First-principles data

- TiTa3B4 (Pmm2), +2.4% uniaxial strain along [001]: PET-OMat-S (machine-learned potential) energy relative to the unstrained cell 8.970 meV/atom, uniaxial stress, positive in tension 10.15 GPa
- tin germanide (SnGe) (C2/m), -1.6% biaxial strain in the (001) plane: GFN1-xTB (tight binding) energy relative to the unstrained cell 4.176 meV/atom, mean in-plane stress, positive in tension -1.531 GPa